Calculated properties

Calculations on Hf on Al's site next to a vacancy of Al in wurtzite AlN (P63mc) (charge -1, spin 1/2, about C1 symmetry, nucleus: N with 3 Al at 1.87 to 1.89 Å, with the most spin) with r2SCAN on HSE06 geometries yield a ¹⁴N quadrupole coupling constant e²qQ/h of 5.15 MHz and a local spin population from Voronoi analysis of 0.783 electrons.
Calculations on a substitutional C impurity at the N site adjacent to a Si-on-N antisite (CN–SiN) in beta-Si3N4 (charge +1, spin 1/2, on the N site with 3 Si at a mean 1.73 Å and the N site with 3 Si at a mean 1.73 Å, about C1 symmetry, nucleus: N with 3 Si at 1.70 to 1.76 Å, 2.81 Å from the atom with the most spin) with r2SCAN on HSE06 geometries (remark: this charge is never the stable one) yield a ¹⁴N quadrupole coupling constant e²qQ/h of -1.61 MHz and a local spin population from Voronoi analysis of 0.103 electrons.
Calculations on Tc replacing Ga in wurtzite GaN (P6_3mc) (charge +2, spin 1, about C3v symmetry, nucleus: N with 1 Tc at 1.92 Å and 3 Ga at 2.03 Å, 1.92 Å from the atom with the most spin) with r2SCAN on HSE06 geometries yield a ¹⁴N quadrupole coupling constant e²qQ/h of 0.64 MHz and a local spin population from Voronoi analysis of 0.103 electrons.